Within PET-OMAD-S (machine-learned potential), LuZr3N4 in Pm-3m, no. 221 is found to have a bulk modulus of 222 GPa. Within DFT (PBEsol), K6O2Se in P-31m, no. 162 is found to have a bulk modulus of 17 GPa. Within DFT (r2SCAN), RhPSe in P213, no. 198 is found to have a bulk modulus of 159 GPa. Within DFT (PBEsol), Sr2ZnO2Br2 in C2/m, no. 12 is found to have a bulk modulus of 44 GPa. Within HISS, LiFeBr4 in I-4, no. 82 is found to have a bulk modulus of 4 GPa. Within DFT (PBEsol), MgLuNS in P4/mmm is found to have a bulk modulus of 119 GPa. Ca3Fe2O5 in Immm, no. 71 was studied in PET-OMat-S (machine-learned potential), where its bulk modulus equals 93 GPa. RbAuF6 in R-3 was studied in DFT (PBEsol), where its bulk modulus equals 12 GPa.